| crystal | space group | system | theory | remark | result |
|---|---|---|---|---|---|
| Bi-I | - | (11-20) facet, 9.1-Å-thick slab | AM05 | doubtful | mean density of states in a window of roughly ±0.2 eV centred on E_F 0.256 states/eV per atom |
| PtNiGeSi | #31 | (100) facet, 7.1-Å-thick slab | DFT (PBEsol) | - | mean density of states in a window of roughly ±0.2 eV centred on E_F 0.448 states/eV per atom |
| Tl2WCl6 | #225 | (110) facet, 14.2-Å-thick slab | DFT (PBEsol) | - | mean density of states in a window of roughly ±0.2 eV centred on E_F 1.220 states/eV per atom |
| GeNiSi | - | (110)-oriented film, ~8 Å thick, outermost Si replaced by Ti | DFT (PBEsol) | - | mean density of states in a window of roughly ±0.2 eV centred on E_F 0.556 states/eV per atom |
| SrAg2 | #74 | (110) facet, 10.1-Å-thick slab | DFT (PBEsol) | - | mean density of states in a window of roughly ±0.2 eV centred on E_F 0.458 states/eV per atom |
| Ni3Fe | Pmmn | (100) surface, 8.1 Å film | DFT (PBE) | - | mean density of states in a window of roughly ±0.2 eV centred on E_F 1.072 states/eV per atom; electron spin polarization in an energy window around E_F -69.52 %; highest spin moment of any atom 2.939 Bohr magnetons |
| TaNbN2 | #187 | (11-20) facet, 5.8-Å-thick slab | DFT-LDA | - | mean density of states in a window of roughly ±0.2 eV centred on E_F 0.625 states/eV per atom |
| body-centered tetragonal In | - | (110) facet, 9.7-Å-thick slab | DFT (PBE) | - | mean density of states in a window of roughly ±0.2 eV centred on E_F 0.510 states/eV per atom |
| InSb3Te6 | Cm | - | PBE+D3(BJ) | doubtful | mean density of states in a window of roughly ±0.2 eV centred on E_F 0.100 states/eV per atom |
| CoAl | - | (110)-oriented film, ~8 Å thick, outermost Al replaced by Ru | DFT (PBE) | - | mean density of states in a window of roughly ±0.2 eV centred on E_F 1.109 states/eV per atom; electron spin polarization in an energy window around E_F -12.03 %; highest spin moment of any atom 1.361 Bohr magnetons |
| Ni | - | (110) facet, 7.3-Å-thick slab | DFT (PBEsol) | - | mean density of states in a window of roughly ±0.2 eV centred on E_F 1.774 states/eV per atom; electron spin polarization in an energy window around E_F -83.08 %; highest spin moment of any atom 0.747 Bohr magnetons |
| L12 Pd3Fe | - | (111) facet, 8.8-Å-thick slab | DFT (PBE) | - | mean density of states in a window of roughly ±0.2 eV centred on E_F 0.793 states/eV per atom; electron spin polarization in an energy window around E_F -45.84 %; highest spin moment of any atom 3.210 Bohr magnetons |
| HfZrC2 | P4/nmm | (100) surface, 4.9 Å film | DFT (PBEsol) | - | mean density of states in a window of roughly ±0.2 eV centred on E_F 0.555 states/eV per atom |
| rutile VO2 | #136 | (001) facet, 5.7-Å-thick slab | DFT (PBE) | - | mean density of states in a window of roughly ±0.2 eV centred on E_F 0.495 states/eV per atom; electron spin polarization in an energy window around E_F 99.21 %; highest spin moment of any atom 1.124 Bohr magnetons |
| Pd2GeSi | #26 | (010) facet, 6.3-Å-thick slab | DFT (PBE) | doubtful | mean density of states in a window of roughly ±0.2 eV centred on E_F 0.326 states/eV per atom |
| Zr3CN2 | #71 | (010) facet, 6.9-Å-thick slab | r2SCAN meta-GGA | - | mean density of states in a window of roughly ±0.2 eV centred on E_F 0.283 states/eV per atom |